compound; system; method; remark; result
a free-standing (100) film of 8 cation layers cut from tetragonal (P42/nmc) Hf0.5Zr0.5O2; indexed on a 3.6 × 3.6 × 5.2 Å cell, Hf and Zr in alternate planes, with 3 HCl taken up on each face per 37 Å² cell; one-shot HSE06 on r2SCAN+rVV10 orbitals and geometries; not checked against measurements; "surface energy (mean of both faces, relative to the crystal and free HCl at 0 K) -0.28 J/m2; E_form from bulk monoclinic P21/c and free molecular HCl at 0 K 45.0 meV per cation; E_rel of the parent crystal (reference: bulk monoclinic P21/c) 125.5 meV per cation"
unsupported (010) thin film of brookite-phase TiO2 with 6 cation layers; Miller indices referred to a 9.2 × 5.4 × 5.1 Å cell, 2 H2O adsorbed per 47 Å² surface cell on each side; PBEsol on r2SCAN+rVV10 geometries; the same calculation in r2SCAN+rVV10 missed its lab check; "surface energy (mean of both faces, relative to the crystal and free H2O at 0 K) 0.14 J/m2; average adsorption energy E_ads per H2O molecule, referenced to the clean slab (negative if favourable) -1.188 eV"
unsupported (210) nanosheet comprising 8 cationic layers of antipolar Pbca-ZrO2; Miller indices referred to a 10.1 × 5.3 × 5.1 Å cell, 3 H2O adsorbed per 74 Å² surface cell on each side; r2SCAN on r2SCAN+rVV10 geometries; the same calculation in r2SCAN+rVV10 missed its lab check; "surface energy (mean of both faces, relative to the crystal and free H2O at 0 K) 0.47 J/m2; average adsorption energy E_ads per H2O molecule, referenced to the clean slab (negative if favourable) -1.791 eV"